Computed values

PBE force theorem, mean field predicts that CoRh9 [C2/m, no. 12] (transition: Néel) has a mean-field T_N from force-theorem exchange parameters of 159 K.
PBE force theorem, mean field gives manganese monoxide [Pmn21, no. 31] (transition: Néel) a mean-field T_N from force-theorem exchange parameters of 821 K.
PBE force theorem, mean field gives IMn2P [P-3m1, no. 164] (transition: Néel) a mean-field T_N from force-theorem exchange parameters of 855 K.
PBE force theorem, mean field gives MgNiO2 [P4/mmm, no. 123] (transition: Néel) a mean-field T_N from force-theorem exchange parameters of 879 K.